DFT results

formula, symmetry, case, functional, remark, result, observed
Li6Si2O7 (lithium pyrosilicate), #113, -, DFT (r2SCAN), -, largest Pockels coefficient 0.11 pm/V; largest n3r 0.45 pm/V; largest n3r over the permittivity along the field 0.06 pm/V, -
Sr4TaVO8, Cmmm, -, r2SCAN+U, -, nearest neighbours (Ta–O) 1.96 Å; nearest neighbours (V–O) 2.00 Å; nearest neighbours (Sr–O) 2.43 Å, -
AgMnO2, #12, -, r2SCAN+U, -, rms displacement along one axis at 298 K (Ag) 0.104 Å; rms displacement along one axis at 298 K (Mn) 0.079 Å; rms displacement along one axis at 298 K (O) 0.088 Å, -
Ca5O6Sr, #12, at 300 K, DFT (r2SCAN), -, frequency below which heat is carried in 100 nm grains (50%) 111 cm-1; frequency below which heat is carried in 100 nm grains (90%) 258 cm-1, -
TiO (titanium monoxide), #189, -, r2SCAN+U, without LO-TO splitting, highest zone-center phonon 568 cm⁻¹, -
PbCN2 (lead cyanamide), #62, -, r2SCAN and r2SCAN+rVV10, -, electronic permittivity 5.75; ionic permittivity 30.2; refractive index 2.40; birefringence 0.661; reflectance below the gap 0.169; electronic polarisability 9.08 Å³ per formula unit, -
InPS4, I-4, holes, HSE06 + spin-orbit coupling, -, highest power factor over relaxation time (300 K) 7.9 ×10¹⁰ W/(m K² s); highest power factor over relaxation time (600 K) 23 ×10¹⁰ W/(m K² s); highest power factor over relaxation time (900 K) 37 ×10¹⁰ W/(m K² s), -
B2BaH11N, #62, hole carriers, r2SCAN + spin-orbit coupling, "The holes are so heavy that they may hop rather than move in bands, which the calculation assumes", Seebeck coefficient at 600 K (doping 1e+18 per cm³) 794 μV/K; Seebeck coefficient at 600 K (doping 1e+19 per cm³) 595 μV/K; Seebeck coefficient at 600 K (doping 1e+20 per cm³) 396 μV/K; Seebeck coefficient at 600 K (doping 1e+21 per cm³) 193 μV/K, -
BiCa2O6Sb, #148, -, DFT (r2SCAN), -, static dielectric constant 23, -
ordered W0.5Mo0.5S2, #187, -, HSE06 + spin-orbit coupling, -, undoped conductivity over relaxation time (900 K) 0.0020 ×10¹⁸ per Ω m s, -
Mn9O16Zn3, #115, at 600 K, r2SCAN+U, -, frequency below which heat is carried (50%) 74 cm-1; frequency below which heat is carried (90%) 262 cm-1, -
Ba2C6MgN6O6, #148, hole carriers, r2SCAN + spin-orbit coupling, "The holes are so heavy that they may hop rather than move in bands, which the calculation assumes", Seebeck coefficient at 900 K (doping 1e+18 per cm³) 862 μV/K; Seebeck coefficient at 900 K (doping 1e+19 per cm³) 664 μV/K; Seebeck coefficient at 900 K (doping 1e+20 per cm³) 466 μV/K; Seebeck coefficient at 900 K (doping 1e+21 per cm³) 266 μV/K, -
Cs2Li2O4Si, #2, at 300 K, DFT (r2SCAN), -, lattice thermal conductivity within one 100 nm grain (a) 1.2 W/(m K); lattice thermal conductivity within one 100 nm grain (b) 1.1 W/(m K); lattice thermal conductivity within one 100 nm grain (c) 0.70 W/(m K), -
Hf3O8Sn, #3, -, DFT (r2SCAN), signs depend on the cell's orientation, electrons' part of the Pockels coefficient (r22) 0.07 pm/V; electrons' part of the Pockels coefficient (r63) -0.06 pm/V; electrons' part of the Pockels coefficient (r43) -0.06 pm/V; electrons' part of the Pockels coefficient (r32) -0.06 pm/V; electrons' part of the Pockels coefficient (r12) 0.03 pm/V; electrons' part of the Pockels coefficient (r61) 0.03 pm/V, -
As2Cd2Sr, #164, n-type carriers, r2SCAN + spin-orbit coupling, "The undoped crystal's own electrons and holes change the coefficient by 10 μV/K or more up to 10¹⁸ per cm³ at 900 K, and the second set's often at heavier doping and lower temperature too. Those values hang on the gap, and on giving electrons and holes the same relaxation time. r2SCAN usually makes a gap too narrow. HSE06 gives these bands a gap of 0.84 eV", "highest power factor over relaxation time (with a coefficient of at least 100 microvolt per K, 300 K) 4.1 ×10¹⁰ W/(m K² s)", -
Ba3Fe3NbSi2O14, P321, -, r2SCAN+U, -, energy above hull 3 meV/atom; density 4.73 g/cm³, -
Ca2MgSr2, #139, -, DFT (r2SCAN), -, plasma energy 3.6 eV; root mean square Fermi speed 0.42 ×10⁶ m/s; states of both spins at Fermi level 1.25 per eV per atom; electron phonon coupling lambda 0.25; transport electron phonon coupling 0.26; phonon energy below which half of the transport coupling lies 11 meV, -
AuF5Pd, #2, -, r2SCAN and HSE06, -, strongest infrared line 569 cm-1; strongest infrared line's intensity 503 km/mol; total infrared intensity 1537 km/mol; highest polar longitudinal frequency 624 cm-1, -
Ag2Si2Sm, #139, -, DFT (r2SCAN), -, resistivity at 300 K (a) 12 μΩ cm; resistivity at 300 K (c) 13 μΩ cm, -
BaS4Sn3, #6, -, r2SCAN and r2SCAN+rVV10, signs depend on the cell's orientation, Pockels coefficient (r33) 10.8 pm/V; Pockels coefficient (r62) -5.16 pm/V; Pockels coefficient (r23) -4.92 pm/V; Pockels coefficient (r42) -2.45 pm/V; Pockels coefficient (r11) -2.41 pm/V; Pockels coefficient (r31) -2.39 pm/V, -
CaIn, #139, -, DFT (r2SCAN), -, resistivity at 300 K (a) 41 μΩ cm; resistivity at 300 K (c) 14 μΩ cm, -
δ-Al3Ni2, #164, -, DFT (r2SCAN), -, highest phonon frequency 404 cm-1; mean phonon frequency 257 cm-1; Debye temperature of the mean phonon frequency 493 K; widest phonon gap 0 cm-1; zero point energy 47.8 meV/atom; isochoric specific heat at 298 K 0.549 J/(g K), -
LiBiPd2O4, P4/nmm, -, DFT (r2SCAN), -, "rms displacement at 298 K (Li, c) 0.111 Å; rms displacement at 298 K (Li, perpendicular to c) 0.101 Å; rms displacement at 298 K (Bi, c) 0.078 Å; rms displacement at 298 K (Bi, perpendicular to c) 0.083 Å; rms displacement at 298 K (Pd, c) 0.082 Å; rms displacement at 298 K (Pd, perpendicular to c) 0.072 Å", -
Hf3O12Y4, #2, n-type carriers, r2SCAN + spin-orbit coupling, -, highest power factor over relaxation time (300 K) 6.5 ×10¹⁰ W/(m K² s); highest power factor over relaxation time (600 K) 9.1 ×10¹⁰ W/(m K² s); highest power factor over relaxation time (900 K) 10 ×10¹⁰ W/(m K² s), -
SrN2 (strontium diazenide), #139, -, DFT (r2SCAN), without LO-TO splitting, highest zone-center phonon 1511 cm⁻¹, -
CuGaO8S2, #12, n-type carriers, HSE06 + spin-orbit coupling, -, highest power factor over relaxation time (300 K) 3.2 ×10¹⁰ W/(m K² s); highest power factor over relaxation time (600 K) 8.9 ×10¹⁰ W/(m K² s); highest power factor over relaxation time (900 K) 18 ×10¹⁰ W/(m K² s), -
BaZnZr2N4, Cmcm, holes, HSE06 + spin-orbit coupling, -, Seebeck coefficient at 300 K (doping 1e+18 per cm³) 605 μV/K; Seebeck coefficient at 300 K (doping 1e+19 per cm³) 408 μV/K; Seebeck coefficient at 300 K (doping 1e+20 per cm³) 216 μV/K; Seebeck coefficient at 300 K (doping 1e+21 per cm³) 71 μV/K, -
CdSb2, #98, -, HSE06 + spin-orbit coupling, -, undoped carriers of each sign (300 K) 3.9e+15 per cm³; undoped carriers of each sign (600 K) 5.3e+17 per cm³; undoped carriers of each sign (900 K) 4.1e+18 per cm³, -
ThCr2Si2-type Ir2Si2Sm, -, -, DFT (r2SCAN), -, mean linear thermal expansion at 300 K 7.0 ppm/K; mean linear thermal expansion from 300 to 1000 K 7.5 ppm/K; fully quasi harmonic thermal expansion at 300 K 7.3 ppm/K; mean Gruneisen parameter at 300 K 1.67; thermal pressure at 300 K 3.7 MPa/K; zero point swelling 0.35 % of volume, -
Rb2TiP2, Ibam, -, r2SCAN+rVV10, -, mean on site force constant (Rb) 28 N/m; mean on site force constant (Ti) 225 N/m; mean on site force constant (P) 114 N/m, -
dolomite-type B2BaO6Sn, -, at 300 K, DFT (r2SCAN), -, lattice thermal conductivity (a) 5.2 W/(m K); lattice thermal conductivity (b) 5.2 W/(m K); lattice thermal conductivity (c) 2.5 W/(m K), "thermal conductivity = 5.4 W/(m K) (low-temperature cofired ceramic), thermal conductivity = 5.4 W/(m K) (commercial low-temperature co-fired ceramic)"
tetragonal strontium tungstate, -, W 4f7/2 XPS peak, hybrid DFT (HSE06), -, binding energy from the valence band top 31.89 eV, -